Computed values

Calculations on RbO (space group Immm, #71) with GGA-PBEsol yield an incompressibility of 29 GPa. Calculations on BaSrCa2Bi2O (space group I4mm) with vdW-DF3-opt2 yield a minimum optical phonon frequency ω_min at the Γ point (imaginary modes negative) of 52.17 cm-1. Calculations on Ni3AlBa2Ge4 (space group C222, #21) with PET-OMat-S (machine-learned potential) (remark: doubtful: the cell and its end members may not have kept one structure) yield an enthalpy of mixing ΔH_mix from the I4/mmm end members BaAl2Ge2 and BaNi2Ge2 of 18.49 meV per atom. Calculations on YLiRb2Cl6 (space group Fm-3m, #225) with GGA-PBEsol yield a cell volume per atom of 26.8 Å³ per atom.